First-principles data

Calculations on a single Ru adatom on Si(111), with one H on each top Si atom (including any reaction with the surface) with HSE06+D3(BJ)//r2SCAN+rVV10 (remark: the same calculation in r2SCAN+rVV10 missed its lab check; it reacts with the surface, and a lower structure may well be missing) yield an adatom binding energy Eb, free-atom reference (positive = bound) of 3.55 eV. Calculations on a single W adatom on α-cristobalite SiO2(101) with 4.9 Cl per nm² (prior to any reaction with the substrate) with rev-vdW-DF2 (remark: the same calculation in r2SCAN+rVV10 missed its lab check; rests on an intact structure that is metastable against reacting with the surface) yield an adatom binding energy Eb, free-atom reference (positive = bound) of 0.31 eV.